the reaction hfac* + H2O* → Hhfac* + OH* on Ru(0001), Hhfac: hexafluoroacetylacetone (enol), hfac: hexafluoroacetylacetonate | rev-vdW-DF2 | O-H distance in the transition state (breaking bond) 1.41 Å | O-H distance in the transition state (forming bond) 1.09 Å | magnitude of the transition state's imaginary frequency (rigid slab) 256 cm-1 | net Bader charge on the adsorbate in the transition state -1.51 e | zero-point correction to the forward barrier -0.07 eV